First-principles data

HSE06 gives HfAu3 (space group Pmmn) (cell chosen so that a < b) (remark: not checked against measurements) a spin-summed Fermi surface area of 20.9 Å⁻², a ⟨v_F⟩ of 7.55 ×10⁵ m/s and a density of states at the Fermi level of 0.325 states/(eV atom). PBEsol predicts that Pd3Be (space group Cmcm) (remark: not checked against measurements) has a spin-summed Fermi surface area of 25.8 Å⁻², a ⟨v_F⟩ of 6.24 ×10⁵ m/s and a density of states at the Fermi level of 0.352 states/(eV atom).